Computed values

DFT-r2SCAN gives BaPbSr$_{2}$Hf$_{2}$S$_{8}$ (Amm2, #38) a calculated band gap E$_{g}$ of 1.16 eV.

HISS gives the (110) surface of AuO (P2$_{1}$/c, #14) (slab thickness = 10.9 Å) a calculated band gap E$_{g}$ of 0.73 eV.

vdW-DF3-opt1 predicts that the (001) surface of CsAgTeS3 (P21/c) (12.2 Å film) has a calculated band gap E$_{g}$ of 0.25 eV. In experiments on bulk CsAgTeS3 (β-KAgTeS3 type), the band gap is 2.4 eV.

HISS gives the (0001) surface of ScTi$_{3}$In$_{3}$ (P6$_{3}$/m, #176) (slab thickness = 7.0 Å) a calculated band gap E$_{g}$ of 0.00 eV.